PBEsol run on Ag₂CuSb(100) surface (Pmn2₁), 9.2 Å film finished: surface energy = 0.7 J/m²
PBE run on ecandrewsite (zinc metatitanate), (11-20) surface plane, 5.1 Å film (remark: doubtful: it includes the strain energy of another functional's geometry) finished: surface energy = 0.9 J/m²
PBE run on Cu (Fm-3m), (001) surface, 5.4 Å film (remark: doubtful: it includes the strain energy of another functional's geometry) finished: surface energy = 1.5 J/m² [lab value: Cu (Fm-3m): mean surface energy = 1.78 J/m²]
MACE-MPA-0 (machine-learned potential) run on AgInNi(11-20) surface (P3m1), 4.4 Å film finished: surface energy = 0.8 J/m²
EAM (force field) run on hcp Re (P63/mmc), (11-20) surface, 12.4 Å film finished: surface energy = 2.9 J/m²
LDA run on ordered PbZr₀.₅Ti₀.₅O₃(010) surface (Amm2), 16.1 Å film (remark: doubtful: it includes the strain energy of another functional's geometry) finished: surface energy = 0.9 J/m²
PBE run on Ta5NbN6 (P-62m), (10-10) surface, 9.0 Å film (remark: doubtful: it includes the strain energy of another functional's geometry) finished: surface energy = 3.3 J/m²
PBEsol run on MoPt2-type VPt2 (Immm), (001) surface, 12.6 Å film finished: surface energy = 2.6 J/m²
PBEsol run on Al₂CoCu(110) surface (P4/mmm), 8.0 Å film finished: surface energy = 1.8 J/m²
SevenNet-l3i5 (machine-learned potential) run on AlMo₃(010) surface (Immm), 6.6 Å film finished: surface energy = 2.3 J/m²
r²SCAN run on ordered Mg₀.₅Zn₀.₅Se(110) surface (P4/mmm), 8.2 Å film (remark: doubtful: it includes the strain energy of another functional's geometry) finished: surface energy = 0.4 J/m²
PBE+rVV10L run on orthorhombic platinum silicide(010) surface (Pnma), 5.4 Å film (remark: doubtful: it includes the strain energy of another functional's geometry) finished: surface energy = 1.7 J/m²
r²SCAN run on L10 FeNi(110) surface, 10.5 Å film (remark: doubtful: it includes the strain energy of another functional's geometry) finished: surface energy = 2.6 J/m²
PBE run on 1T-platinum ditelluride(10-10) surface, 10.5 Å film (remark: doubtful: it includes the strain energy of another functional's geometry) finished: surface energy = 0.4 J/m²
PET-MAD-S 1.6 (machine-learned potential) run on Mo₅W₂(0001) surface (R-3m), 6.3 Å film finished: surface energy = 3.4 J/m²
PBEsol run on Hf₅Sr(110) surface (P2/m), 5.6 Å film finished: surface energy = 1.0 J/m²